Simulation summary

HSE06 gives MgAlPS (P3m1) a theoretical band gap E<sub>g</sub> of 3.4 eV.